With DFT-r2SCAN, we obtain for Ra9Sn4O16(O2) (P4/m) a formation energy from the elements of -2.42 eV/atom.
Calculations on rubidium platinum germanide (Rb₂PtGe₂) (P-1, no. 2) with r²SCAN+rVV10 yield a formation energy from the elements of -0.27 eV/atom.
With r²SCAN+rVV10, we obtain for palladium aluminum telluride (PdAlTe₂) (R-3m, no. 166) a formation energy from the elements of -0.39 eV/atom.
Calculations on lithium lanthanum silver arsenide (Li₄La₃Ag₄As₆) (Cm, no. 8) with DFT-r2SCAN yield a formation energy from the elements of -0.93 eV/atom.
Calculations on Ag11AuV12F72 (P2/m) with DFT-r2SCAN yield a formation energy from the elements of -2.53 eV/atom.
Calculations on Al2HfO5 (Cmcm) with DFT-HSE06 yield a formation energy from the elements of -3.25 eV/atom.
Calculations on Rb17BaMg9OF35 (I4mm) with r²SCAN+rVV10 yield a formation energy from the elements of -3.41 eV/atom.
With r²SCAN+rVV10, we obtain for Gd₂YO₃ClF₂ (P-3m1, no. 164) a formation energy from the elements of -3.95 eV/atom.
Calculations on ordered Mg₀.₇₅Zn₀.₂₅Te (I-42m, no. 121) with DFT-r2SCAN yield a formation energy from the elements of -0.93 eV/atom.
Calculations on calcium yttrium germanide (CaY₃Ge₃) (R3c, no. 161) with DFT-r2SCAN yield a formation energy from the elements of -0.89 eV/atom.
With DFT-r2SCAN, we obtain for NaP₃H₂ (Cc, no. 9) a formation energy from the elements of -0.20 eV/atom.
Calculations on CuGeO₃ (C2/m, no. 12) with r²SCAN+U yield a formation energy from the elements of -1.44 eV/atom.